| crystal | symmetry | theory | θD from elastic constants [K] |
|---|---|---|---|
| Ni2AlSi3 | C2221 | SevenNet-l3i5 (machine-learned potential) | 411.4 |
| Y2NO | R-3m | PBEsol | 584.2 |
| monoclinic S1 Se1 Sr3 Te1 | P2/m | SevenNet-0 (machine-learned potential) | 226.6 |
| La2Rh2Au | P2/m | r2SCAN | 160.5 |